First-principles data

crystal	symmetry	case	functional	result	measured
rhombohedral ScVC2	R-3m	titanium replacing scandium (Ti_Sc), with 25% titanium	DFT-PBE	lattice constant a 3.055 angstrom; cell length c 15.23 angstrom; average distance from the impurity site to the 6 nearest atoms 2.208 angstrom; lattice volume change on a per-atom basis -2.500 %	-
Sn	P63/mmc	Sb substituting for Sn (site 1 of 2), 3.12% Sb	DFT-PBEsol	lattice constant a 4.631 angstrom; cell length c 15.12 angstrom; average distance from the impurity site to the 4 nearest atoms 2.893 angstrom; lattice volume change on a per-atom basis 0.638 %	-
tetragonal Cu2STe	P4mm	antimony replacing sulfur (Sb_S), with 12.5% antimony	PBE+D3(BJ)	lattice constant a 3.682 angstrom; cell length c 5.509 angstrom; average distance from the impurity site to the 4 nearest atoms 2.672 angstrom; lattice volume change on a per-atom basis 1.900 %	-
HfZrSiGeO8	I-4	V substituting for Zr, 1 in 4	DFT-PBE	lattice constant a 4.824 angstrom; cell length c 10.51 angstrom; average distance from the impurity site to the 8 nearest atoms 2.136 angstrom; lattice volume change on a per-atom basis -1.666 %	-
hexagonal InGaSeTe	P-6m2	arsenic replacing tellurium (As_Te), 1/8 substitution	PBE+D3(BJ)	lattice constant a 4.056 angstrom; cell length c 16.51 angstrom; average distance from the impurity site to the 3 nearest atoms 2.450 angstrom; lattice volume change on a per-atom basis -1.794 %	-
tetragonal Th2SiGeO8	I-4m2	aluminum replacing germanium (Al_Ge), 1/4 substitution	DFT (r2SCAN)	lattice constant a 7.193 angstrom; cell length c 6.453 angstrom; average distance from the impurity site to the 4 nearest atoms 1.764 angstrom; lattice volume change on a per-atom basis -0.244 %	-
In3As2Sb	P3m1	-	DFT-PBEsol	lattice constant a 4.410 angstrom; cell length c 10.81 angstrom	-
monoclinic ZrTiO4	P2/c	-	DFT-PBEsol	lattice constant a 5.473 angstrom; cell length b 5.490 angstrom; cell length c 5.755 angstrom	-
orthorhombic LaPt5	Cmmm	-	DFT-PBEsol	lattice constant a 5.378 angstrom; cell length b 9.308 angstrom; cell length c 4.375 angstrom; ρ_calc 16.90 g/cm3; ⟨d_NN⟩ 2.752 angstrom; mean separation ⟨d⟩ between lanthanum and its 18 closest neighbors 3.345 angstrom	-
C54-TiSi2	-	hafnium replacing titanium (Hf_Ti), with 8.33% hafnium	DFT-PBE	lattice constant a 4.825 angstrom; cell length b 8.292 angstrom; cell length c 8.603 angstrom; average distance from the impurity site to the 10 nearest atoms 2.741 angstrom; lattice volume change on a per-atom basis 1.270 %	-
monoclinic TaW2CN2	Cm	phosphorus replacing nitrogen (P_N) (next to 3 Ta and 3 W), with 25% phosphorus	DFT-PBE	lattice constant a 7.844 angstrom; cell length b 3.003 angstrom; cell length c 5.944 angstrom; average distance from the impurity site to the 6 nearest atoms 2.348 angstrom; lattice volume change on a per-atom basis 7.734 %	-
CdZn3S4	P-43m	-	DFT-PBE	lattice constant a 5.566 angstrom	-
Ni2Al5	P63/mmc	Fe substituting for Ni (9-fold site), 1 in 8	DFT (r2SCAN)	lattice constant a 7.724 angstrom; cell length c 7.478 angstrom; average distance from the impurity site to the 9 nearest atoms 2.413 angstrom; lattice volume change on a per-atom basis -0.237 %	-
Nb6As5P	C2	S substituting for As (site 1 of 3), 1 in 15	DFT-PBEsol	lattice constant a 4.818 angstrom; cell length b 11.57 angstrom; cell length c 7.612 angstrom; average distance from the impurity site to the 6 nearest atoms 2.559 angstrom; lattice volume change on a per-atom basis -0.612 %	-
HfVO4	Pc	-	DFT (r2SCAN)	lattice constant a 4.865 angstrom; cell length b 4.911 angstrom; cell length c 5.314 angstrom; ρ_calc 7.718 g/cm3; ⟨d_NN⟩ 1.895 angstrom; β (conventional cell) 96.01 degrees	-
trigonal HfTiSe4	P-3m1	sulfur replacing selenium (S_Se) (next to 3 Ti), 1/16 substitution	r²SCAN+D3(BJ)	lattice constant a 3.645 angstrom; cell length c 12.17 angstrom; average distance from the impurity site to the 3 nearest atoms 2.443 angstrom; lattice volume change on a per-atom basis -0.695 %	-
tetragonal InSi2VO8	I-4m2	-	DFT-PBE	lattice constant a 6.478 angstrom; cell length c 5.986 angstrom	-
tetragonal Hf2TaC3	I4/mmm	-	DFT-PBEsol	lattice constant a 3.222 angstrom; cell length c 13.64 angstrom; ρ_calc 13.46 g/cm3; ⟨d_NN⟩ 2.248 angstrom; minimum nearest-neighbour distance 2.227 angstrom	-
GaAs	P-3m1	-	DFT-PBE	lattice constant a 3.764 angstrom; cell length c 6.472 angstrom	-
triclinic Ga3Al2As5	P1	-	DFT-PBEsol	lattice constant a 4.023 angstrom; cell length b 4.024 angstrom; cell length c 16.57 angstrom	-
tetragonal perovskite KNbO3	-	-	DFT (r2SCAN)	lattice constant a 3.975 angstrom; cell length c 4.107 angstrom	a = 4.002, c = 4.064 Å (tetragonal perovskite)
WMoN2	P-3m1	-	DFT-PBEsol	lattice constant a 2.827 angstrom; cell length c 5.696 angstrom	-
GaS	-	2D sheet	DFT-PBEsol	lattice constant a 3.586 angstrom; thickness between the outermost atoms 4.653 angstrom	-
Sc3AlN4	C2/m	-	DFT-PBE	lattice constant a 10.33 angstrom; cell length b 3.120 angstrom; cell length c 5.427 angstrom; ρ_calc 4.195 g/cm3; ⟨d_NN⟩ 2.175 angstrom; β (conventional cell) 99.53 degrees	-